Simulation summary

* freestanding (010)-oriented nonpolar Pbcn HfO$_{2}$ thin film with a thickness of 2 cation layers, Miller indices referred to a 4.9 × 5.7 × 5.2 Å cell, clean surface: one-shot HSE06 on r2SCAN+rVV10 orbitals and geometries (remark: this method missed its lab check; the k-mesh can miss a band edge) bulk-referenced ionization potential (average of the two surfaces) 8.62 eV
* OH-terminated α-cristobalite SiO$_{2}$(101) (4.9 single silanols/nm²), etch step (*O)3Si(OH) + H2O(g) → (*O)2Si(OH)2 + *OH (H2O breaking the Si-O back bond), simulation cell with a 1.63 nm² cross-section parallel to the surface: transition-state theory on ωB97M-V//r2SCAN+rVV10 (remark: r2SCAN+rVV10 missed its lab check on barriers) log10 of the reaction rate per free site (s⁻¹) from the gas at 1 Torr and 25 °C -16.6, log10 of the reaction rate per free site (s⁻¹) from the gas at 1 Torr and 250 °C -8.9, log10 of the reaction rate per free site (s⁻¹) from the gas at 1 Torr and 600 °C -4.6, log10 of the unimolecular rate constant in s⁻¹ at 25 °C, adsorbed state to transition state -15.7, log10 of the unimolecular rate constant in s⁻¹ at 250 °C, adsorbed state to transition state -3.8, log10 of the unimolecular rate constant in s⁻¹ at 600 °C, adsorbed state to transition state 2.6
* rhombohedral lanthanum aluminate in R$\bar{3}$c, #167, point defect H$_{\mathrm{i}}$, charge -1, atom: O with 2 Al at 1.92 Å and 4 La at 2.45 to 2.95 Å, 2.1 Å from the defect: PBEsol ΔSCF on r2SCAN geometries (remark: such values missed their lab check) E$_{B}$(O 1s) − E$_{B}$(O 1s, perfect crystal) -0.31 eV
* gas-phase reaction ScBr3 → ScBr2 + Br: a collision-limit estimate on CCSD(T)//PBE0-D3(BJ) (remark: not checked against measurements; the program warned about an electronic state) maximum possible log10 k∞ at 200 °C, k∞ in s⁻¹ -32.9, maximum possible log10 k∞ at 300 °C, k∞ in s⁻¹ -24.2, maximum possible log10 k∞ at 400 °C, k∞ in s⁻¹ -18.1
* bare Mo(110) slab, reaction [C4H9S]* + Ru(tmm)(CO)3 → [C4H9S]Ru(tmm)(CO)2* + CO (Ru(tmm)(CO)3 = tricarbonyl(trimethylenemethane)ruthenium) at a full inhibitor layer of butanethiol (bound by BuSH → C4H9S* + ½ H2; 5.9 per nm²), less one molecule per cell,, 1.54 nm² periodic slab, gas held at 10 Pa: transition-state theory on rev-vdW-DF2//r2SCAN+rVV10 (remark: not checked against measurements; from a constrained structure, not a true saddle; the separated products may be too high; the top may be a constrained point on the way into the layer; with estimated vibrations) log10 of the net rate per site in s⁻¹ at 150 °C, ignoring competing reactions -20.5, log10 of the net rate per site in s⁻¹ at 250 °C, ignoring competing reactions -17.1, log10 of the net rate per site in s⁻¹ at 350 °C, ignoring competing reactions -14.8
* splitting of surface-bound Si$_{2}$Cl$_{6}$ into surface-bound SiCl$_{2}$SiCl$_{3}$ and Cl on the Ni/Si-terminated (111) face of NiSi already carrying 2.6 adsorbed silicon atoms per square nanometer, 1.16 nm² of surface per periodic cell: r2SCAN+rVV10//rev-vdW-DF2 (remark: the same calculation in rev-vdW-DF2 missed its lab check on clean surfaces' barriers) activation energy (E$_{a}$) relative to the adsorbed reactant state 0.52 eV, reverse activation energy relative to the separately adsorbed products 1.56 eV, transition-state level on the energy profile, with the gas-phase reactant as zero -0.03 eV
* dissociation of adsorbed CH$_{3}$CO into adsorbed CH$_{2}$CO and H on Ru(0001): harmonic transition-state theory on optB88-vdW//rev-vdW-DF2 (remark: the same calculation in rev-vdW-DF2 missed its lab check on barriers) log10 k$_{f}$(200 °C) in s⁻¹ 7.3, log10 k$_{f}$(300 °C) in s⁻¹ 8.1, log10 k$_{f}$(400 °C) in s⁻¹ 8.6, log₁₀(k_−1/s⁻¹), reverse step, per site with θ = 1 for each reacting adsorbate, T = 300 °C 7.3
* Mo(NH)(PF₃)₃* dissociation to Mo(PF₃)₃* + NH* on β-Mo₂N(001) (Mo/N termination): r2SCAN+rVV10//rev-vdW-DF2 (remark: the same calculation in rev-vdW-DF2 missed its lab check) activation energy (E$_{a}$) relative to the adsorbed reactant state 0.62 eV
* low-density a-InGaZnO$_{4}$ model with ρ = 5.24 g·cm⁻³, O atom (bonded to 1 In, 1 Ga and 1 Zn; to 1 In, 1 Ga and 2 Zn without the defect; 2.22 Å from the defect) at an O vacancy holding one H (charge +1; as H on metal; the missing O was bonded to 2 In and 1 Ga; nearest metals In at 2.0 Å, Ga at 2.0 Å, In at 2.1 Å, Ga at 3.0 Å and In at 3.5 Å): r²SCAN (remark: such values missed their lab check; a learned potential made the glass; the sign means little, as η is near 1) nuclear quadrupole coupling constant C_Q of ¹⁷O -3.28 MHz, asymmetry parameter η of the electric field gradient tensor 1
* Ta replacing one Mo atom in an isolated Janus MoSSe monolayer of 2H type: r2SCAN+rVV10+SOC (remark: such values missed their lab check) ε(+1/0) − E$_{v}$ -0.25 eV, E$_{c}$ − ε(+1/0) 1.85 eV, ε(+1/0) − E$_{vac}$ -6.07 eV, ε(0/-1) − E$_{v}$ 0.47 eV, E$_{c}$ − ε(0/-1) 1.13 eV, ε(0/-1) − E$_{vac}$ -5.35 eV
* B2 LuMg, geometry optimized at the r²SCAN level: LAK + Boltzmann transport with a constant mean free path (remark: the same calculation in r2SCAN missed its lab check; the mean Hall coefficient's sign depends on the scattering that is assumed) ordinary Hall coefficient for ω$_{cτ}$ ≪ 1 at 295 K (R$_{H}$ < 0 for electrons) 0.008 ×10⁻¹⁰ m³/C
* RhCl(PF3)2(ads) → RhCl(PF3)(ads) + PF3(ads) on H-covered Rh(111), initial H coverage 5.1 atoms nm⁻², supercell area of 1.57 nm²: harmonic transition-state theory on RPBE//rev-vdW-DF2 (remark: may be too fast, as any rise to the separated fragments isn't counted) log10(reaction probability per collision from the gas) at 300 °C, site blocking by the layer ignored 0.0
* hafnium monosilicide in Pnma, #62, 0.2 atomic percent excess hafnium: RPBE + transition-state theory with r2SCAN vibrations (remark: the same calculation in r2SCAN missed its lab check on diffusion in compounds; a lower path may exist) diffusion activation energy Q of Hf along [100] for net transport, not tracer diffusion, at 300 °C 2.98 eV, log₁₀ of the a-axis Hf diffusivity for net mass transport (not the tracer diffusivity) in cm²/s at 100 °C -46.6, log₁₀ of the a-axis Hf diffusivity for net mass transport (not the tracer diffusivity) in cm²/s at 300 °C -32.1, log₁₀ of the a-axis Hf diffusivity for net mass transport (not the tracer diffusivity) in cm²/s at 400 °C -28.2
* bare RuAl (110) substrate, surface Ru atom (bonded to 6 Al and 4 Ru, and to Si of the adsorbate; level with the adsorbate-free surface's top heavy atom) beside reacted SiCl4 (split into Cl2Si (on Ru) and 2 × Cl (on Al and Ru)), surface concentration Γ = 1.00 nm⁻²: RPBE ΔSCF on r2SCAN+rVV10 geometries (remark: its lab check passed, but had no case like this; other products may be lower) E$_{B}$(Ru 3d5/2) − E$_{B}$(substrate Ru 3d5/2) 0.35 eV
* Pd$_{2}$Al intermetallic in Pnma, #62: r2SCAN+rVV10//rev-vdW-DF2 (remark: counts from a falsely ferromagnetic state of an element) enthalpy of formation at 298 K (harmonic approximation) -0.823 eV atom⁻¹
* diffusion of the Si vacancy along the (211) twin boundary in C11b WSi2: PBEsol (remark: not checked against measurements) E$_{m}$ along [1$\bar{2}$0] 1.03 eV, E$_{m}$ along [21$\bar{5}$] 1.03 eV, excess migration barrier over bulk for the easiest direction 0.36 eV, migration barrier in the easiest direction minus the bulk's, plus the segregation energy -0.66 eV